Calculated properties

* GaN in P63mc, recoiling N atom, wurtzite structure, bonded to 4 Ga, 192-atom cell at 0 K, kicked about 3° off the line of one of its bonds, away from that neighbour, 68° from pointing at a bonded neighbour, 107° from the c axis, on a line that passes 1.4 Å from the N atom 4.3 Å ahead, one trajectory after a recoil of 17.2 eV: r2SCAN molecular dynamics PKA displacement at t = 2.92 fs 0.44 Å, PKA displacement at t = 3.66 fs 0.55 Å, PKA displacement at t = 5.14 fs 0.77 Å, PKA displacement at t = 8.24 fs 1.19 Å, PKA displacement at t = 11.57 fs 1.60 Å, PKA displacement at t = 17.44 fs 2.18 Å
* InP (indium monophosphide) in F$\bar{4}$3m, cubic, primary In recoil, bonded to 4 P, 144-atom cell at 0 K, kicked about 3° off [111], 3° from pointing at a bonded neighbour, on a line that passes 0.1 Å from the P atom 2.5 Å ahead, one trajectory after a recoil of 11.9 eV: r2SCAN molecular dynamics PKA displacement at t = 73.28 fs 1.80 Å, PKA displacement at t = 114.93 fs 2.27 Å, PKA displacement at t = 167.11 fs 2.70 Å, PKA displacement at t = 250.59 fs 3.27 Å, PKA displacement at t = 375.81 fs 3.79 Å, PKA displacement at t = 558.42 fs 3.73 Å
* AlF3, recoiling Al atom, α-AlF3 structure, bonded to 6 F, 176-atom cell at 0 K, kicked along [0.3 0.7 -1 0.59], 9° from pointing at a bonded neighbour, on a line that passes 0.3 Å from the F atom 1.8 Å ahead, one trajectory after a recoil of 67.5 eV: r2SCAN molecular dynamics PKA displacement at t = 3.59 fs 0.76 Å, PKA displacement at t = 5.23 fs 1.01 Å, PKA displacement at t = 7.05 fs 1.15 Å, PKA displacement at t = 10.76 fs 1.34 Å, PKA displacement at t = 15.86 fs 1.57 Å, PKA displacement at t = 24.25 fs 1.93 Å
* Si$_3$N$_4$ (trisilicon tetranitride), primary N recoil, β-Si3N4 structure, on a threefold axis, bonded to 3 Si, 182-atom cell at 0 K, kicked along [-0.96 1 -0.04 0.97], 15° from pointing at a bonded neighbour, on a line that passes 0.5 Å from the Si atom 1.7 Å ahead, one trajectory after a recoil of 42.8 eV: r2SCAN molecular dynamics PKA displacement at t = 26.39 fs 2.18 Å, PKA displacement at t = 38.66 fs 2.17 Å, PKA displacement at t = 58.76 fs 2.85 Å, PKA displacement at t = 89.06 fs 3.01 Å, PKA displacement at t = 130.44 fs 2.80 Å, PKA displacement at t = 195.22 fs 2.92 Å
* WSe$_2$ (tungsten(IV) selenide), primary Se recoil, 2H polytype, bonded to 3 W, 168-atom cell at 0 K, at r2SCAN+rVV10's lattice, kicked about 3° off [11-20], 47° from pointing at a bonded neighbour, on a line that passes 0.2 Å from the Se atom 3.3 Å ahead, one trajectory after a recoil of 29.7 eV: r2SCAN molecular dynamics PKA displacement at t = 695.14 fs 3.33 Å, PKA displacement at t = 1037.85 fs 3.08 Å
* AlAs (aluminium arsenide) in F$\bar{4}$3m, cubic, primary As recoil, bonded to 4 Al, 144-atom cell at 0 K, kicked along [0.17 -1 0.01], 48° from pointing at a bonded neighbour, on a line that passes 1.6 Å from the Al atom 4.4 Å ahead, one trajectory after a recoil of 17.2 eV: r2SCAN molecular dynamics PKA displacement at t = 677.84 fs 4.66 Å
* InGaZnO$_4$ (indium gallium zinc oxide), primary O recoil, layered, Ga/Zn-ordered structure, axes b < a < c, bonded to 3 In and 1 Zn, 182-atom cell at 0 K, kicked about 3° off [010], 43° from pointing at a bonded neighbour, on a line that passes 0.2 Å from the O atom 3.3 Å ahead, one trajectory after a recoil of 14.3 eV: r2SCAN molecular dynamics (remark: may be off, as a trajectory didn't conserve energy well) PKA displacement at t = 28.71 fs 2.59 Å, PKA displacement at t = 42.85 fs 3.09 Å, PKA displacement at t = 62.14 fs 3.18 Å, PKA displacement at t = 92.6 fs 3.83 Å, PKA displacement at t = 142.03 fs 3.58 Å, PKA displacement at t = 208.13 fs 3.66 Å
* BN, recoiling N atom, hexagonal BN structure, bonded to 3 B, 192-atom cell at 0 K, at r2SCAN+rVV10's lattice, kicked about 3° off [11-20], 33° from pointing at a bonded neighbour, on a line that passes 0.1 Å from the N atom 2.5 Å ahead, one trajectory after a recoil of 32.6 eV: r2SCAN molecular dynamics PKA displacement at t = 26.96 fs 2.24 Å, PKA displacement at t = 39.43 fs 2.66 Å, PKA displacement at t = 58.53 fs 2.75 Å, PKA displacement at t = 87.07 fs 2.52 Å, PKA displacement at t = 130.94 fs 2.75 Å, PKA displacement at t = 195.63 fs 2.82 Å